Task: estimate the r2SCAN+rVV10 shifted to the HSE06 gap result for LiBaYCl6 in P-31c.
Answer: direct optical absorption onset E$_{onset}$ at 1 μm⁻¹ 6.75 eV, calculated absorption onset relative to the band gap 0.09 eV, direct optical absorption onset E$_{onset}$ at 10 μm⁻¹ 6.90 eV, α at 589 nm (direct transitions only) 0.00 per μm and ideal solar conversion efficiency of a 0.5 micron thick PV cell without phonon-assisted absorption 0.0 %

Task: estimate the r2SCAN result for Cu2SnGeAs4 in I-4.
Answer: spectral position of the reflectivity minimum 600 nm and dip reflectance 30 %

Task: estimate the r2SCAN result for YLaSeS in R3m.
Answer: R at λ = 450 nm 22 %, R at λ = 550 nm 37 %, R at λ = 633 nm 60 % and R at λ = 650 nm 64 %

Q: What does r2SCAN+rVV10 give for C$_{16}$H$_{17}$N$_5$O$_2$ in Cc?
A: The occupation n_2p per N atom is 3.3 and the N 2p-band center vs. VBM (occupied states) is -4.64 eV.

Q: What does r2SCAN give for RhMgLi$_2$O$_4$ in P2/m?
A: The N(E$_F$) is 0.41 per eV per atom.

Task: estimate the r2SCAN result for GaPt$_7$Ca$_2$As$_3$ in I$\bar{4}$m2.
Answer: perceptual lightness L* 79, color coordinate a* -1, CIELAB b* 6 and C*$_{ab}$ 6

Task: estimate the r2SCAN result for ZnCo$_4$V$_3$ in P4/mmm.
Answer: average Bader volume of V 9.8 Å^3, average Bader volume of Co 13.4 Å^3 and average Bader volume of Zn 11.7 Å^3

Q: What does r2SCAN give for Pd$_5$Te$_6$ in C2/m?
A: The elastic shear modulus is 18.4 GPa, the E is 50.1 GPa, the Poisson's ratio σ is 0.36, the ρ$_{calc}$ is 8.23 g/cm^3, the incompressibility K is 60.0 GPa and the elastic anisotropy index Aᵁ is 3.5.

Q: What does r2SCAN give for the Mössbauer hyperfine parameters of 193Ir in AlIr$_2$Mg$_2$ in Immm?
A: The Ir isomer shift δ (vs. Ir metal) is 1.06 mm/s.

In the lab, K2C2 (I41/acd) shows a density of 1.62 g/cm³ (X-ray).
Task: estimate the r2SCAN result for K$_2$C$_2$ in I4$_1$/acd.
Answer: elastic shear modulus 8.6 GPa, E 22.6 GPa, Poisson's ratio σ 0.32, ρ$_{calc}$ 1.61 g/cm^3, incompressibility K 20.6 GPa and elastic anisotropy index Aᵁ 0.22

Q: What does r2SCAN give for In$_2$Ni$_6$C in Fm$\bar{3}$m?
A: The volume is 12 Å³ per atom.

Task: estimate the r2SCAN result for Sr2PdZn4Si3 in P-4m2.
Answer: real permittivity ε′ at 633 nm 11 and absorptive part ε$_2$ of the complex permittivity for 633 nm light 19